(11-20)-oriented Al₂NP surface in R3m, rhombohedral, 8.6 Å film by HSE06 => calculated smallest direct gap 1.803 eV
InGaSSe in R3m, sheet, 2 layers by HSE03 => calculated smallest direct gap 1.896 eV